Computed values

[HSE] WMo3Te8 (Pmm2): calculated widest gap near the Fermi level = 1.179 eV, calculated gap between filled and empty levels = 1.179 eV